Simulation summary

compound & symmetry & functional & remark & energy relative to the composition-weighted average of MgCd3SeTe3 and MgHg3SeTe3 in their Cm forms [meV per atom] \\
\hline
Mg2Cd3Hg3Se2Te6 & P1 & HSE06 & doubtful: it includes the strain energy of another functional's geometry & 1.115 \\